Simulation summary

formula	symmetry	case	functional	density of states within about 0.4 eV of the Fermi energy [states/eV per atom]
AgAuSe	Fddd	on the lattice of AgAuTe	DFT (PBEsol)	0.054